Computed values

Compound & Case & Functional & Remark & Result \\
\hline
suspended 12-cation-layer-thick TiO$_{2}$ membrane cut parallel to the (110) plane of anatase (I41/amd) & with 1 HF taken up on each face per 25 Å² cell & one-shot HSE06 on r2SCAN+rVV10 orbitals and geometries & not checked against measurements; sensitive to the arrangement of H; one-shot gaps come out too wide in this compound; the k-mesh can miss a band edge & mean electron affinity of the two faces 5.54 eV; theoretical energy gap (counting any surface states) 4.3 eV \\
free-standing (010) slab of polar orthorhombic (Pca21) Hf$_{0.5}$Zr$_{0.5}$O$_{2}$ with 2 cation layers & polar axis c, Hf and Zr in alternate planes, bare & one-shot HSE06 on r2SCAN+rVV10 orbitals and geometries & not checked against measurements; it may have no barrier to the lower form; only metastable; the k-mesh can miss a band edge & mean electron affinity of the two faces 2.83 eV \\
freestanding ZrO$_{2}$ membrane with (210) faces and 8 cation layers, derived from the antipolar orthorhombic Pbca polymorph & indexed on a 10.1 × 5.3 × 5.1 Å cell, with 6 H2O taken up on each face per 74 Å² cell & one-shot HSE06 on r2SCAN+rVV10 orbitals and geometries & not checked against measurements; sensitive to the arrangement of H; the k-mesh can miss a band edge & E$_{vac}$ − E$_{CBM}$(bulk) averaged over both faces 1.60 eV \\
free-standing (101) slab of polar orthorhombic (Pca21) HfO$_{2}$ with 8 cation layers & polar axis c, with 4 H2O taken up on each face per 36 Å² cell & one-shot HSE06 on r2SCAN+rVV10 orbitals and geometries & not checked against measurements; it may have no barrier to the lower form; some molecules are loosely bound and turn easily; sensitive to the arrangement of H; only metastable; the k-mesh can miss a band edge & electron affinity E$_{vac}$ − E$_{C}$ (bulk E$_{C}$, surface with negative bound polarization charge) 1.44 eV \\